First-principles data

We ran DFT-LDA on a nanosheet of Bi₂Sb₂SeTeS₄ (remark: doubtful: it includes the strain energy of another functional's geometry) and found that its energy of mixing from Bi2Sb2SeTe5 and Bi2Sb2SeS5 as such sheets is -3.961 meV/atom.
We ran r2SCAN+D3(BJ) on a nanosheet of Bi₂Sb₂SeTe₂S₃ (remark: doubtful: it includes the strain energy of another functional's geometry) and found that its energy of mixing from Bi2Sb2SeTe5 and Bi2Sb2SeS5 as such sheets is -3.175 meV/atom.